* isolated system of one neutral neon atom and one neutral ruthenium atom, lowest state found, E(AB) − E(A) − E(B): scalar-relativistic PBE0 (remark: not checked against measurements) interaction energy ΔE_int at 1.8 Å 2.696 eV, interaction energy ΔE_int at 2 Å 1.276 eV, interaction energy ΔE_int at 2.2 Å 0.643 eV, interaction energy ΔE_int at 2.4 Å 0.339 eV, interaction energy ΔE_int at 2.6 Å 0.183 eV, interaction energy ΔE_int at 2.8 Å 0.098 eV
* isolated system of one neutral rubidium atom and one neutral technetium atom, lowest state found, E(AB) − E(A) − E(B): scalar-relativistic ωB97M-V (remark: not checked against measurements) interaction energy ΔE_int at 0.8 Å 486.6 eV, interaction energy ΔE_int at 0.9 Å 307.8 eV, interaction energy ΔE_int at 1 Å 195.4 eV, interaction energy ΔE_int at 1.1 Å 125.3 eV, interaction energy ΔE_int at 1.2 Å 81.04 eV, interaction energy ΔE_int at 1.3 Å 53.21 eV
* an isolated pair of neutral Ga and Tl atoms, lowest electronic state found, relative to the separate atoms: scalar-relativistic ωB97M-V (remark: not checked against measurements; lacks spin-orbit coupling, which matters here) interaction energy ΔE_int at 1.1 Å 133.7 eV, interaction energy ΔE_int at 1.2 Å 84.64 eV, interaction energy ΔE_int at 1.3 Å 54.07 eV, interaction energy ΔE_int at 1.4 Å 34.75 eV, interaction energy ΔE_int at 1.5 Å 22.35 eV, interaction energy ΔE_int at 1.6 Å 14.30 eV
* isolated system of one neutral iron atom and one neutral gallium atom, lowest state found, E(AB) − E(A) − E(B): scalar-relativistic r²SCAN (remark: not checked against measurements) interaction energy ΔE_int at 0.6 Å 677.4 eV, interaction energy ΔE_int at 0.7 Å 399.6 eV, interaction energy ΔE_int at 0.8 Å 244.9 eV, interaction energy ΔE_int at 0.9 Å 150.0 eV, interaction energy ΔE_int at 1 Å 92.25 eV, interaction energy ΔE_int at 1.1 Å 57.54 eV
* isolated system of one neutral silver atom and one neutral tungsten atom, lowest state found, E(AB) − E(A) − E(B): scalar-relativistic ωB97M-V (remark: not checked against measurements; lacks spin-orbit coupling, which matters here) interaction energy ΔE_int at 1.1 Å 156.3 eV, interaction energy ΔE_int at 1.2 Å 99.29 eV, interaction energy ΔE_int at 1.3 Å 63.72 eV, interaction energy ΔE_int at 1.4 Å 41.30 eV, interaction energy ΔE_int at 1.5 Å 26.70 eV, interaction energy ΔE_int at 1.6 Å 17.14 eV
* isolated system of one neutral nickel atom and one neutral palladium atom, lowest state found, E(AB) − E(A) − E(B): scalar-relativistic ωB97M-V (remark: not checked against measurements) interaction energy ΔE_int at 0.7 Å 572.8 eV, interaction energy ΔE_int at 0.8 Å 333.5 eV, interaction energy ΔE_int at 0.9 Å 203.1 eV, interaction energy ΔE_int at 1 Å 126.4 eV, interaction energy ΔE_int at 1.1 Å 78.95 eV, interaction energy ΔE_int at 1.2 Å 49.22 eV
* an isolated pair of neutral Mo atoms, lowest electronic state found, relative to the separate atoms: scalar-relativistic Hartree-Fock (remark: not checked against measurements) interaction energy ΔE_int at 1.3 Å 40.64 eV, interaction energy ΔE_int at 1.4 Å 24.96 eV, interaction energy ΔE_int at 1.5 Å 15.71 eV, interaction energy ΔE_int at 1.6 Å 10.17 eV, interaction energy ΔE_int at 1.8 Å 4.932 eV, interaction energy ΔE_int at 2 Å 2.739 eV
* isolated system of one neutral argon atom and one neutral tantalum atom, lowest state found, E(AB) − E(A) − E(B): scalar-relativistic r²SCAN (remark: not checked against measurements; lacks spin-orbit coupling, which matters here) interaction energy ΔE_int at 2.8 Å 0.172 eV, interaction energy ΔE_int at 3 Å 0.102 eV, interaction energy ΔE_int at 3.25 Å 0.052 eV, interaction energy ΔE_int at 3.5 Å 0.023 eV